trigonal intermetallic SnAl2 (P-3m1, No. 164) / PBE+D3(BJ) / ΔEf: 0.2 eV/atom
monoclinic Mo3Co3SnGeSi2 (Pm, No. 6) / DFT (PBEsol) / lattice parameter a: 5.892 Å / b-axis lattice constant: 3.514 Å / length of lattice vector c: 6.935 Å / theoretical density: 8.239 g cm⁻³ / mean nearest-neighbour distance: 2.334 Å / β (conventional cell): 91.37 deg
R8 Si (R-3) / DFT (PBE) (remark: doubtful) / G_VRH: 61.04 GPa / E_VRH: 146.2 GPa / Poisson's ratio νH in the Hill approximation: 0.197 / theoretical Vickers hardness (Hv, empirical model): 9.216 GPa / isotropic aggregate VP: 7.948 km/s / S-wave velocity of the polycrystalline material: 4.881 km/s; vs expt.: Si (Fd-3m): shear modulus 68.9 GPa, Poisson's ratio 0.28 (298 K), longitudinal speed of sound 9 km/s (anisotropic), transverse speed of sound 5.5 km/s; Si (cubic, Fd-3m): Knoop hardness 1150 kgf/mm² (298 K); Si (diamond, Fd-3m): Young's modulus 160 GPa
tetragonal PdCdSb3 (palladium cadmium antimonide) (I4mm, No. 107) / r2SCAN meta-GGA / calculated electronic band gap: 0.0 eV
rhombohedral MnCoS2 (manganese cobalt sulfide) (R-3m, No. 166), -1% axial strain in the [0001] direction / DFT-LDA / calculated electronic band gap: 0.0 eV
rhombohedral SbTiO3 (R3m, No. 160) / DFT (PBEsol) / electronic DOS in a window of about ±0.2 eV centered on the Fermi energy: 0.598 states/eV per atom / spin polarization around the Fermi energy: 69.18 % / maximum site-projected spin moment: 0.676 Bohr magnetons
trigonal AuBiSe2 (gold bismuth selenide) (P3m1, No. 156) / SCAN / electronic DOS in a window of about ±0.2 eV centered on the Fermi energy: 0.245 states/eV per atom / average electron speed at the Fermi level: 4.318 10⁵ m/s
cubic columbium (Im-3m, No. 229), -1% biaxial strain parallel to (001) / DFT (PBE) / electronic DOS in a window of about ±0.2 eV centered on the Fermi energy: 1.539 states/eV per atom / average electron speed at the Fermi level: 5.518 10⁵ m/s / strain energy: 2.231 meV per atom / mean in-plane normal stress in the tension-positive convention: -2.276 GPa
simple cubic elemental antimony, under an applied pressure of 2 GPa / DFT-LDA / average electron speed at the Fermi level: 16.13 10⁵ m/s
rhombohedral Cs6OCl4 (R-3c, No. 167), +1% biaxial strain parallel to (0001) / HSE06@PBE / calculated electronic band gap: 3.3 eV
hexagonal GaBN2 (P-62m, No. 189) / r2SCAN+rVV10 / calculated smallest direct gap: 2.837 eV
HfVN2 (P4/mmm) / SevenNet-l3i5 (machine-learned potential) / ΔEf: -1.4 eV/atom
cubic intermetallic FePtNi6 (Fm-3m, No. 225), +2% biaxial strain parallel to (111) / MACE-MPA-0 (machine-learned potential) / volume per atom: 12 Å^3/atom
BePbSTe (R3m), +2.4% uniaxial strain along [11-20] / r2SCAN+rVV10 / average electron speed at the Fermi level: 11.20 10⁵ m/s
cubic cesium metaniobate (Pm-3m, No. 221) / HSE06@PBE / calculated electronic band gap: 3.1 eV
γ′-WCo3 / DFT (PBEsol) (remark: without LO-TO splitting) / highest-frequency Γ mode without LO–TO splitting: 266 cm⁻¹
rhombohedral Ga3Al4P7 (gallium aluminum phosphide) (R3m, No. 160), ordered, space group R3m, 43% unlike pairs / DFT-LDA (remark: doubtful: it includes the strain energy of another functional's geometry) / ΔEf: -0.5 eV/atom
L12 TiPt3, -2.4% biaxial strain parallel to (001) / MEAM (force field) (remark: without LO-TO splitting) / highest-frequency Γ mode without LO–TO splitting: 320 cm⁻¹
triclinic ordered MgSn0.25Ge0.25Si0.5N2 (P1, No. 1), +1% axial strain in the [001] direction / DFT (PBEsol) / me*: 0.29 m_0
orthorhombic Nb3Mo2CN4 (Amm2, No. 38), under biaxial strain of +1.5% in the (001) plane, other dimensions fixed / WC / electronic DOS in a window of about ±0.2 eV centered on the Fermi energy: 0.218 states/eV per atom / strain energy: 12.81 meV per atom / mean in-plane normal stress in the tension-positive convention: 12.48 GPa
tetragonal ordered Mg0.5Zn0.5O (P4/mmm, No. 123), +1.5% biaxial strain parallel to (001) / PET-OMat-S+D3(BJ) (machine-learned potential) / softest optical mode frequency at q = 0 (negative if unstable): 172.8 cm⁻¹
cubic NaMoS3 (sodium molybdenum sulfide) (Pm-3m, No. 221) / DFT-LDA / volume per atom: 20 Å^3/atom
cubic Pr2V2O7 (praseodymium vanadium oxide) (Fd-3m, No. 227) / SCAN / calculated electronic band gap: 0.0 eV
cubic intermetallic CuPtNiGa (F-43m, No. 216) / DFT (PBE) / volume per atom: 13 Å^3/atom
monoclinic Pb6SeTe5 (C2/m, No. 12), +1.2% biaxial strain parallel to (100) / DFT (PBEsol) / calculated electronic band gap: 0.6 eV
HfTiGe2 (Cmmm) / DFT (PBEsol) / electronic DOS in a window of about ±0.2 eV centered on the Fermi energy: 0.513 states/eV per atom
Al2PAs (Cm), at 6 GPa / PW91 / harmonic average of the effective mass of holes over crystal directions: 0.312 m_0
tetragonal Al3AsSb2 (I-4m2, No. 119) / r2SCAN+D3(BJ) / volume per atom: 27 Å^3/atom
Na3TaS4 (I-43m) / r2SCAN meta-GGA / calculated smallest direct gap: 2.544 eV
L10 NiFe (P4/mmm), -1.6% uniaxial strain along [001] / DFT (PBE) / calculated electronic band gap: 0.0 eV
cubic Na3CaYSe4 (sodium calcium yttrium selenide) (P-43m, No. 215) / DFT (PBEsol) (remark: without LO-TO splitting) / highest-frequency Γ mode without LO–TO splitting: 263 cm⁻¹
cubic perovskite rubidium calcium trifluoride / LDA+U / softest optical mode frequency at q = 0 (negative if unstable): 54.48 cm⁻¹ / average electronic part of the relative permittivity: 2.245 / isotropically averaged refractive index n(λ → ∞): 1.498 / optical birefringence (extraordinary minus ordinary): 0.000